rVV10 gives N_S (site 1 of 3) in Pt3VS3Se5 (space group Cm) (16.7% N doping) a cell parameter a of 12.73 Å, a b-axis lattice constant of 3.613 Å, a c-axis length of 12.70 Å, an average distance from the dopant site to its 3 nearest neighbors of 2.166 Å and a volumetric strain based on volume per atom of -1.931 %. HSE gives vanadium substituting for bismuth in Bi2SrO6 (space group P-31m) (sublattice concentration 1/6) a cell parameter a of 5.456 Å, a c-axis length of 5.386 Å, an average distance from the dopant site to its 6 nearest neighbors of 1.879 Å and a volumetric strain based on volume per atom of -3.169 %. r²SCAN predicts that CaPtZn3 (space group Cmcm) has a cell parameter a of 5.846 Å, a b-axis lattice constant of 11.02 Å, a c-axis length of 5.768 Å, a D_calc of 7.712 g/cm3, a mean nearest-neighbour (NN) spacing of 2.634 Å and a smallest interatomic separation of 2.469 Å. r²SCAN gives Au_Zn (site 2 of 2) in ZnRh3 (space group R-3m) (sublattice concentration 1/9) a cell parameter a of 5.381 Å, a c-axis length of 19.76 Å, an average distance from the dopant site to its 12 nearest neighbors of 2.726 Å and a volumetric strain based on volume per atom of 0.895 %. r²SCAN gives α-Cr a cell parameter a of 2.828 Å. Experimentally, it has a = 2.881 Å (α (bcc)). r²SCAN gives B5P3AsSb (space group R3m) a cell parameter a of 3.349 Å and a c-axis length of 41.12 Å. GGA-PBEsol gives NaO (space group P63/mmc) a cell parameter a of 3.705 Å, a c-axis length of 8.342 Å, a D_calc of 2.611 g/cm3, a mean nearest-neighbour (NN) spacing of 1.970 Å and an average bond length from Na to its 6 closest atoms of 2.392 Å. In the lab, NaO (hexagonal, P-62m) shows a density of 2.6 g/cm³. r²SCAN predicts that InFe4Hf3 (space group C2/m) has a cell parameter a of 7.611 Å, a b-axis lattice constant of 4.392 Å, a c-axis length of 7.606 Å, a D_calc of 12.10 g/cm3, a mean nearest-neighbour (NN) spacing of 2.647 Å and an average bond length from Hf to its 8 closest atoms of 2.682 Å. r²SCAN gives InTi3S6 (space group R-3) a cell parameter a of 5.930 Å and a c-axis length of 22.90 Å. r²SCAN gives P_Sn in SnIrSe (space group P21/c) (sublattice concentration 1/12) a cell parameter a of 6.409 Å, a b-axis lattice constant of 6.342 Å, a c-axis length of 6.444 Å, an average distance from the dopant site to its 4 nearest neighbors of 2.481 Å and a volumetric strain based on volume per atom of -1.129 %. r²SCAN predicts that AuCu3 (space group P63/mmc) has a cell parameter a of 5.295 Å and a c-axis length of 4.290 Å. r²SCAN gives Al3Li2NiZr3 (space group P-62m) a cell parameter a of 6.563 Å, a c-axis length of 4.082 Å, a D_calc of 4.659 g/cm3, a mean nearest-neighbour (NN) spacing of 2.585 Å and an average bond length from Li to its 9 closest atoms of 2.763 Å.